First-principles data

Task: estimate the HSE result for Ir on Ga's site in zinc-blende GaP in F-43m (net spin 1 μB at charge +1 and 0 μB at charge 0) (remark: the spin is unsure; such energies were too low in their lab check).
Answer: photon energy of vertical emission on electron capture at charge +1, if radiative 1.38 eV, optical ionization energy (vertical) for electron detrapping from charge 0 1.88 eV, vertical PL energy, valence band hole captured by the defect at q = 0 0.38 eV and vertical optical ionization energy, hole to the valence band, initial charge state +1 0.88 eV

Q: What does DD-r2SCAN give for a vacant O site adjacent to substitutional F on the O site (VO–FO) in α-quartz SiO$_{2}$ in P3$_{2}$21 (net spin 1 μB at charge +2 and 0 μB at charge +1, in a metastable form at charge +1) (remark: one charge is never the lowest (negative U); the pair isn't bound at some charges; such values missed their lab check)?
A: The photon energy of vertical emission on electron capture at charge +2, if radiative is 4.29 eV, the optical ionization energy (vertical) for electron detrapping from charge +1 is 8.07 eV, the vertical PL energy, valence band hole captured by the defect at q = +1 is 2.51 eV and the vertical optical ionization energy, hole to the valence band, initial charge state +2 is 6.29 eV.

Task: estimate the DD-r2SCAN result for a vacant Zr site (VZr) in ZrSiO$_{4}$ in I4$_{1}$/amd (net spin 1 μB at charge +1 and 0 μB at charge 0) (remark: such values missed their lab check).
Answer: photon energy of vertical emission on electron capture at charge +1, if radiative 4.19 eV, optical ionization energy (vertical) for electron detrapping from charge 0 7.30 eV, vertical PL energy, valence band hole captured by the defect at q = 0 0.38 eV and vertical optical ionization energy, hole to the valence band, initial charge state +1 3.48 eV

Task: estimate the HISS result for Ti on Ga's site next to a vacancy of O in beta-Ga2O3 in C2/m (on the Ga site with 6 O neighbours at a mean 2.00 Å and the O site with 3 Ga neighbours at a mean 1.87 Å, net spin 0 μB at charge +1 and 1 μB at charge 0) (remark: the pair isn't bound at some charges; such values missed their lab check).
Answer: photon energy of vertical emission on electron capture at charge +1, if radiative 0.55 eV and optical ionization energy (vertical) for electron detrapping from charge 0 3.02 eV